## bare W(110) surface versus an amorphous Si3N4 surface with 4.3 NH2 per nm² and 4.3 NH per nm², initial uptake of MoF6 after the inhibitor aniline (100 Pa; a full layer wherever it stays), precursor at 10 Pa
transition-state theory on r2SCAN+rVV10 (no better than guessing on published processes) results
remark: this method missed its lab check on sticking probabilities; first steps on ideal surfaces, not a film's selectivity; one patch of a glass that a learned potential made; the slab has a lower form; this approach missed its lab check on selectivity; uptake on W(110) may be too high
log10(R_W(110)/R_Si3N4) for uptake at 250 °C: 0.2
log10(R_W(110)/R_Si3N4) for uptake at 400 °C: 1.0
log10(R_W(110)/R_Si3N4) for uptake at 550 °C: 1.7